Simulation summary

| crystal | system | theory | remark | quadrupole coupling C_Q of ⁷¹Ga [MHz] | field-gradient asymmetry η |
|---|---|---|---|---|---|
| glassy InGaZnO$_{4}$ | Ga atom (bonded to 5 O; 3.16 Å from the defect) at interstitial H (charge -1; as H on metal; nearest metals Ga at 1.9 Å, In at 1.9 Å, Ga at 3.2 Å, Ga at 3.2 Å and Ga at 3.4 Å) | r2SCAN meta-GGA | such values missed their lab check; a learned potential made the glass; usually not the lowest form at this charge; includes a lasting rearrangement of the glass | -20.8 | 0.25 |